Crystal	Space group	System	Method	Result
L12 Pt3Cr	-	-	DFT-r2SCAN	heat of formation -0.34 eV/atom
rock-salt BaTe	-	-	DFT-HSE06	calculated minimum direct energy gap 2.72 eV; calculated band gap including spin-orbit coupling 2.02 eV
Co3U2Si	No. 194	NM calculation	DFT-r2SCAN	density 13.62 g cm⁻³; cohesive energy of the solid 5.31 eV/atom; electronic density of states at the Fermi level N(E_F) 1.552 per eV per atom
Al4Fe5Tc	No. 123	-	DFT-r2SCAN	magnetization M 0.00 μB/atom
(010)-oriented Al5As3Se3 surface	No. 8	-	DFT-r2SCAN	γ_surf 0.71 J/m^2
GaSr3N3	No. 176	-	DFT-HSE06	magnetization M 0.00 μB/atom
zircon-type VLuO4	-	ion: H, by: interstitial, directions: 1	a search for hops corrected in HSE06 (with a learned potential, which alone relaxed some or all structures)	hydrogen interstitial migration energy along the most favorable pathway (HSE06) 0.359 eV
BeHg2Te3	No. 36	-	DFT-HSE06	calculated energy gap 1.21 eV
SbOBr	No. 129	-	HSE06+D3	calculated energy gap 2.23 eV
ZnNi6W	No. 65	-	DFT-r2SCAN	density 11.03 g cm⁻³; E_hull (compound itself excluded from the hull) 68 meV/atom; cohesive energy of the solid 4.73 eV/atom; electronic density of states at the Fermi level N(E_F) 0.83 per eV per atom
SnCu5Y	No. 62	-	DFT-PBEsol	magnetization M 0.00 μB/atom
(100)-oriented ThLa3N4 surface	No. 221	-	DFT-r2SCAN	γ_surf 0.68 J/m^2